- TbCuSnS₃ (P2₁/m): r2SCAN effective mass of holes at 8° to the c-axis 0.68 m₀, hole eff. mass (8° from bc-plane normal) 1.0 m₀, mh* (∥ b) 2.7 m₀
- Li₅CrBr₈ (Cmmm): r2SCAN+U mh* (∥ b) 2.0 m₀, hole effective mass along the a axis 3.3 m₀, hole effective mass along [001] 4.0 m₀
- CsHgAuS2 (Cmme): r2SCAN+rVV10 mh* (∥ b) 0.67 m₀, hole effective mass along [001] 0.71 m₀, hole effective mass along the a axis 1.2 m₀
- BaGaAsO (P6₃mc): r2SCAN mh (∥ ab) 0.43 m₀, hole effective mass along [001] 3.4 m₀
- MgMoO₄ (P2/c): r2SCAN effective mass of holes at 3° to the c-axis 2.2 m₀, mh* (∥ b) 2.9 m₀, hole eff. mass (3° from bc-plane normal) 3.7 m₀
- M'-DyTaO₄: r2SCAN effective mass of holes at 37° to the c-axis 1.3 m₀, mh* (∥ b) 3.2 m₀, hole eff. mass (37° from bc-plane normal) 4.1 m₀
- TiTaO₄ (Pc): r2SCAN+U mh* (19° from a) 5.1 m₀, mh* (∥ b) 5.4 m₀, effective mass of holes at 19° to the ab-plane normal 14 m₀
- Pm(SO₄)F (Pnma): r2SCAN hole effective mass along the a axis 9.5 m₀, hole effective mass along [001] 14 m₀, mh* (∥ b) 27 m₀
- Ge₇Si₉ (P1): r2SCAN mh* (∥ b) 0.20 m₀, mh* (2° from a) 0.29 m₀, effective mass of holes at 2° to the ab-plane normal 0.42 m₀
- Ag₂CrO₄ (Fddd): r2SCAN mh* (∥ b) 1.2 m₀, hole effective mass along the a axis 1.3 m₀, hole effective mass along [001] 5.5 m₀
- Tl₃PmSe₃ (P2₁/m): r2SCAN+rVV10 hole effective mass along the a axis 0.32 m₀, mh* (∥ b) 0.34 m₀
- Mn₂I₃Br (P3m1): r2SCAN+U+rVV10 mh (∥ ab) 1.1 m₀
- ZrMo₂O₈ (P3̄1c): r2SCAN+rVV10 mh (∥ ab) 5.8 m₀, hole effective mass along [001] 14 m₀
- CH₄AgClN₂S (Pbca): r2SCAN+rVV10 hole effective mass along [001] 1.4 m₀, hole effective mass along the a axis 2.2 m₀, mh* (∥ b) 30 m₀
- BaAgHgF₆ (P1): r2SCAN effective hole mass 4° away from the [111] direction 17 m₀, effective hole mass 13° away from the [111̄] direction 42 m₀
- CsNiP₃O₉ (R3): r2SCAN+U mh (∥ ab) 20 m₀, hole effective mass along [001] 14 m₀
- Na₂AsBr₅ (C2): r2SCAN+rVV10 effective mass of holes at 5° to the c-axis 1.4 m₀, mh* (∥ b) 2.7 m₀, hole eff. mass (5° from bc-plane normal) 7.6 m₀
- CsYMo₂O₈ (P2/c): r2SCAN hole effective mass along [001] 2.6 m₀, mh* (∥ b) 2.8 m₀, mh* normal to the bc plane 40 m₀
- CuScTe₂ (C2/m): r2SCAN+rVV10 hole eff. mass (3° from bc-plane normal) 0.20 m₀, mh* (∥ b) 0.68 m₀, effective mass of holes at 3° to the c-axis 0.82 m₀
- Cs₂SnI₂Br₄ (I4/mmm): r2SCAN+rVV10 mh (∥ ab) 1.8 m₀, hole effective mass along [001] 0.75 m₀
- La₂MgMoO₆ (P2₁/c): r2SCAN+U mh* (15° from a) 3.1 m₀, mh* (∥ b) 10 m₀, effective mass of holes at 15° to the ab-plane normal 16 m₀
- Sc3Am(BO3)4 (C2): r2SCAN effective hole mass mh parallel to [101̄] 48 m₀
- phosgenite (Pb₂(CO₃)Cl₂): r2SCAN mh (∥ ab) 2.5 m₀, hole effective mass along [001] 0.52 m₀
- BiB₃S₆ (P1): r2SCAN mh* (24° from a) 0.92 m₀, effective hole mass 14° away from the [101̄] direction 1.4 m₀, hole effective mass mh* at 11° from the b* axis 2.0 m₀